Computed values

## Hf2TaC3 [Immm], (130) surface
r²SCAN results
E_surf: 1.76 J/m²

## tetragonal ordered HfGeTe₀.₅Se₀.₅ [P4mm]
r2SCAN+rVV10 results
shear modulus G: 53 GPa
modulus of elasticity: 128 GPa

## Heusler Ru₂HfSn [Fm3̄m]
HSE06 results
calculated electronic band gap: 0.35 eV

## monoclinic Hf₁₃N₁₂Te₁₂ [P2/m]
r²SCAN results
calculated electronic band gap: 0.00 eV

## tetragonal CsBa₄O₄ [I4/m]
r²SCAN results
V/N: 25.5 Å^3/atom

## tetragonal Ga₃CrO₆ [I4̄m2]
r2SCAN+U results
largest atomic magnetic moment: 2.42 μ_B
μ_0M_s: 0.00 T
energy gain of the FM state over the most stable alternative spin configuration: -8 meV per magnetic atom

## monoclinic Al₄SnO₈ [C2/m]
r²SCAN results
compression modulus: 166 GPa

## monoclinic LaFeGe₂O₇ [C2]
r²SCAN results
compression modulus: 87 GPa

## monoclinic YAl₃O₆ [C2/c]
an estimate of Ce³⁺'s light (r2SCAN+U ΔSCF and a learned potential's force constants) results
estimated Stokes shift of the Ce³⁺ emission: 0.28 eV
estimated bandwidth of each component of the Ce³⁺ emission doublet at 300 K: 224 meV

## monoclinic Mn₂Fe₃Sb₄ [C2/m]
r²SCAN results
shear modulus G: 31 GPa
modulus of elasticity: 77 GPa

## BeAl2SiO6 [P21/c]
r2SCAN+rVV10 results
calculated electronic band gap: 5.88 eV

## Cs2PbSe2 [P21/c]
r2SCAN+rVV10 results
magnetic moment: 0.00 μB per atom

## tetragonal Ni₂Cu₇Be₈Sn [P4/nmm]
r2SCAN, for its lowest face results
γs: 0.37 J/m²
work function Φ: 4.75 eV

## monoclinic YBi₃O₆ [P2₁/c]
r2SCAN+U results
ρ_calc: 7.38 g/cm³
decomposition energy (negative if stable): 77 meV per atom

## orthorhombic V₃GaC [Cmcm]
r²SCAN results
calculated electronic band gap: 0.00 eV

## Ba6Mg19Al4 [Immm]
r²SCAN results
shear modulus G: 24 GPa
modulus of elasticity: 57 GPa

## monoclinic TaSbO₅ [Cc]
HSE06 results
enthalpy of formation: -2.10 eV atom⁻¹

## monoclinic Li₂MgNb₄O₈ [P2/m]
r²SCAN results
compression modulus: 171 GPa

## tetragonal chromium oxide trifluoride(210) [P4₁]
r2SCAN+U+rVV10 results
E_surf: 0.39 J/m²

## monoclinic K₂MgHfTe₄ [P2/m]
r2SCAN+rVV10 results
shear modulus G: 20 GPa
modulus of elasticity: 50 GPa

## tetragonal LiAlGeO₄(001) [P4₁22]
r²SCAN results
E_surf: 1.30 J/m²

## orthorhombic Ni₃BeSi₂ [Pnma]
r²SCAN results
magnetic moment: 0.00 μB per atom

## trigonal CsY₂AsTe₂ [P3̄m1]
r2SCAN+rVV10 results
ρ_calc: 5.34 g/cm³
decomposition energy (negative if stable): 39 meV per atom
energy of cohesion: 4.61 eV atom⁻¹

## tetragonal ordered CuSe₀.₅S₀.₅(001) [I4̄2d]
PBEsol results
E_surf: 0.47 J/m²